Simulation summary

crystal & symmetry & case & theory & result \\
\hline
YTiSi & P4/nmm, #129 & - & r2SCAN & E$_{form}$ -0.74 eV atom⁻¹ \\
SbAsTe$_3$ & P3m1, #156 & - & optB86b-vdW & volume 30.9 Å^3/atom \\
Pd5HgIn4 & R-3m & wavelength: 800, thickness: 10 & PBEsol, from the optical spectrum & ħω_p (Drude) 7.36 eV \\
antifluorite sodium oxide & - & carriers: electrons & full matrix elements in PBEsol, on HSE06's bands & electron mobility μ$_e$ (full matrix elements) 100 cm2/V·s \\
BaPdBiSb & Cmcm & - & PBEsol & E$_{form}$ -0.76 eV atom⁻¹ \\
HfZr3 & P63/mmc & - & r2SCAN & volume 23.2 Å^3/atom \\
BaBeGeO$_4$ & Cm, #8 & - & r2SCAN & magnetic moment per atom 0.00 μB/atom \\
NiAs-type lanthanum monoiodide & - & - & r²SCAN+rVV10 & E$_{form}$ -1.29 eV atom⁻¹ \\
Tl$_2$NiMnO$_6$ & R3, #146 & - & r²SCAN+U & calculated smallest valence-to-conduction band separation at the same k-point 0.95 eV \\
K$_2$Ni$_3$S$_4$ & Fddd, #70 & - & r2SCAN & E$_{form}$ -0.87 eV atom⁻¹ \\
PdO2 & R-3m & - & PBE & volume 14.2 Å^3/atom \\
LaNi$_2$Sb$_2$ & I4/mmm, #139 & - & r2SCAN & magnetic moment per atom 0.00 μB/atom \\
AsTeCl & C2/m, #12 & - & r²SCAN+rVV10 & E$_{form}$ -0.38 eV atom⁻¹ \\
Na2(BF4)(BH4) & C2 & - & r2SCAN & E$_{form}$ -1.77 eV atom⁻¹ \\
La2O2(CN2) & P-3m1 & - & r2SCAN & magnetic moment per atom 0.00 μB/atom \\
MgIr$_4$Al$_3$ & Im$\bar{3}$m, #229 & - & r2SCAN & mass per unit volume 13.30 g/cm3; E$_{compound}$ − E$_{competing}$ phases 8 meV atom⁻¹; DOS(E$_F$) 0.13 per eV per atom \\
In$_2$Al$_2$Si$_3$O$_{10}$ & Fdd2, #43 & - & r2SCAN & mass per unit volume 3.11 g/cm3; E$_{compound}$ − E$_{competing}$ phases 55 meV atom⁻¹; atomisation energy per atom 5.91 eV atom⁻¹ \\
CsNaPdBr$_6$ & F$\bar{4}$3m, #216 & no spin & r²SCAN+rVV10 & E$_{form}$ -0.93 eV atom⁻¹ \\
Ba$_3$CuZnSb$_3$ & P$\bar{6}$, #174 & - & r2SCAN & mass per unit volume 5.56 g/cm3; E$_{compound}$ − E$_{competing}$ phases 29 meV atom⁻¹; atomisation energy per atom 3.35 eV atom⁻¹ \\
Mg6NiZn2 & P-62m & no spin & r2SCAN & E$_{form}$ -0.08 eV atom⁻¹ \\
ZrAu$_2$Zn & Fm$\bar{3}$m, #225 & wavelength: 633, thickness: 10 & PBE & CIELAB red–green component 0.00; color coordinate b* 4; CIELAB chroma C*$_{ab}$ 4; flat-surface absorptance averaged over the solar spectrum 43 %; visible light transmittance of a 10 nm thick film 27 %; spectral bandwidth of optical hyperbolicity 0.00 eV \\
RbHg(CO$_3$)F & P$\bar{6}$, #174 & wavelength: 1064 & crystal optics for second-harmonic generation (r²SCAN's bands, shifted to HSE06's gap) & birefringence value (Δn) at λ = 1064 nm 0.109; shortest phase-matching SHG output wavelength 382 nm \\
CuTh2Te6 & Pm & - & r²SCAN+rVV10 & transport spin polarisation P$_t$ (negative for minority spin) 0.0 %; Fermi velocity (RMS average) 13.47 10⁵ m/s; minimum plasma frequency over all directions 0.18 eV; resistivity–mean free path product 44.9 10⁻¹⁶ Ω m²; (ρλ)_min (best transport axis) 15.0 10⁻¹⁶ Ω m²; largest principal value of ω$_p$ 6.64 eV \\
Sr$_2$CdUO$_6$ & P2$_1$/c, #14 & - & r2SCAN & volume 15.0 Å^3/atom \\
La$_2$BCN & I4mm, #107 & - & r²SCAN+rVV10 & mass per unit volume 6.39 g/cm3; E$_{compound}$ − E$_{competing}$ phases 78 meV atom⁻¹; atomisation energy per atom 6.32 eV atom⁻¹; DOS(E$_F$) 0.36 per eV per atom \\
RbMgScF$_6$ & F$\bar{4}$3m, #216 & - & r2SCAN & calculated bandgap 7.39 eV \\
Na$_3$Sc(BO$_3$)$_2$ & P$\bar{3}$, #147 & - & HSE06, on the structure from r²SCAN, of the electrons alone, at long wavelengths & refractive index n (HSE06) 1.624; optical birefringence from the HSE06 hybrid functional 0.107 \\
ScAl$_3$C$_3$ & P6$_3$/mmc, #194 & - & r²SCAN+rVV10 & hole effective mass in the heaviest direction 1.11 m_0; energy separation to the next band at the valence band maximum 0.38 eV; minimum interband spacing to the next-higher band over near-edge electron states 0.10 eV; minimum splitting between the top two valence bands near the VBM 0.29 eV; limited conduction-band density-of-states mass 1.11 m_0 \\
SrPt$_3$Si$_2$ & P6/mmm, #191 & - & r2SCAN & volume 17.6 Å^3/atom \\
NiSbS (nickel antimony sulfide) & P2$_1$3, #198 & - & r²SCAN+rVV10 & magnetic moment per atom 0.00 μB/atom \\
CdPbBi2 & R-3m & - & PBE & magnetic moment per atom 0.00 μB/atom \\
BeSnF$_4$ & Pmn2$_1$, #31 & - & PBEsol & algebraically smallest principal piezoelectric strain constant under a polar-axis field 3.2 pC/N; max. thickness-shear k² 38.1 %; largest thin-film transverse piezoelectric coefficient e31,f 0.46 C m⁻²; largest ratio of the squared effective piezoelectric coefficient e$_{31}$,f to the absolute permittivity 3.1 GPa \\